At the AM05 level, Ni2TlSe2 in I4/mmm (remark: doubtful: it includes the strain energy of another functional's geometry) shows a ΔEf of -0.17 eV atom⁻¹. At the DFT-PBEsol level, orthorhombic niobium tungsten oxide (NbWO4) in Cmmm, #65 shows a ΔEf of -2.29 eV atom⁻¹. At the hybrid DFT (HSE06) level, V2CrRu9 in P4/mmm shows a ΔEf of 0.07 eV atom⁻¹. At the DFT-PBEsol level, rhombohedral Y4Si2SeS in R3m, #160 shows a ΔEf of -1.28 eV atom⁻¹. At the DFT (r2SCAN) level, orthorhombic Y-Ni-Ga compound Y4NiGa3 in Imm2, #44 shows a ΔEf of -0.65 eV atom⁻¹. At the r2SCAN+SOC level, hexagonal niobium selenide (Nb3Se4) in P63/m, #176 shows a ΔEf of -1.03 eV atom⁻¹. According to DFT-PBEsol, trigonal Y-Ni-Cd compound Y3NiCd2 in P-3m1, #164 has a ΔEf of -0.32 eV atom⁻¹. At the DFT-PBEsol level, cubic silver gallium ditelluride (AgGaTe2) in F-43m, #216 shows a ΔEf of -0.13 eV atom⁻¹. Measurements on AgGaTe2 (I-42d) find a formation enthalpy of -119.6 kJ/mol (298 K, EMF). At the WC level, tetragonal Sr-Au-In compound SrAu2In2 in P4/nmm, #129 shows a ΔEf of -0.56 eV atom⁻¹. According to r2SCAN-L, tetragonal Sr-Cu-Ga compound SrCu2Ga2 in P4/nmm, #129 (remark: doubtful: it includes the strain energy of another functional's geometry) has a ΔEf of -0.31 eV atom⁻¹. At the SevenNet-l3i5+D3(BJ) (machine-learned potential) level, triclinic BaAg2GeSSe3 in P1, #1 shows a ΔEf of -0.75 eV atom⁻¹. At the rev-vdW-DF2 level, TaSiAs in P3112 shows a ΔEf of -0.22 eV atom⁻¹. At the r2SCAN+D3(BJ) level, tetragonal LiAgB2S4 in I-4, #82 (remark: doubtful: it includes the strain energy of another functional's geometry) shows a ΔEf of -0.69 eV atom⁻¹. According to DFT-PBEsol, orthorhombic lithium silver antimonide (Li2AgSb) in Amm2, #38 has a ΔEf of -0.16 eV atom⁻¹. According to r2SCAN-L, YRu in P63/mmc has a ΔEf of -0.29 eV atom⁻¹. At the DFT (LDA) level, orthorhombic C2A (Ca2Al2O5) in Immm, #71 (remark: doubtful: it includes the strain energy of another functional's geometry) shows a ΔEf of -3.02 eV atom⁻¹. Experiment gives Ca2Al2O5 (phase not stated) a formation enthalpy of -707 kcal/mol, or -3.41 eV/atom (298 K). According to DFT (r2SCAN), YSc2BN4 in Pmmm has a ΔEf of -1.06 eV atom⁻¹. According to DFT-PBEsol, tetragonal gold aluminum titanium selenide (AuAlTiSe4) in I-4, #82 has a ΔEf of -0.62 eV atom⁻¹. According to MACE-MPA-0 (machine-learned potential), orthorhombic barium magnesium oxide (BaMg2O3) in Immm, #71 has a ΔEf of -2.72 eV atom⁻¹. According to optPBE-vdW, Y2Cu3Al in R-3m has a ΔEf of -0.32 eV atom⁻¹. At the DFT-PBEsol level, orthorhombic Y-Zr compound YZr7 in Immm, #71 shows a ΔEf of 0.02 eV atom⁻¹. At the DFT-PBEsol level, trigonal Pb5HgSe3Te3 in P3m1, #156 shows a ΔEf of -0.36 eV atom⁻¹. At the MACE-MPA-0 (machine-learned potential) level, monoclinic lanthanum indium germanide (La3In4Ge2) in C2/m, #12 shows a ΔEf of -0.56 eV atom⁻¹. According to DFT-PBEsol, orthorhombic Ni-Ru-Al compound Ni4Ru3Al in Pmmm, #47 has a ΔEf of -0.07 eV atom⁻¹.